## Cu3AsSe4 (Pmn2_1, orthorhombic)
r2SCANh results
net magnetization: 0.00 μB/atom

## ZnGaAlS4 (I-4, tetragonal)
r2SCAN+rVV10 results
net magnetization: 0.00 μB/atom